- Y3AuAl3Ge2 [P-62m, hexagonal], (10-10) surface plane, film 18.1 angstroms in thickness: DFT (PBEsol) surface energy 1.1 J/m²
- MnPtF6 [R-3, rhombohedral], (10-10) surface plane, film 7.6 angstroms in thickness: hybrid DFT (HSE06) (remark: not the ground state) net magnetization 0.5 μB per atom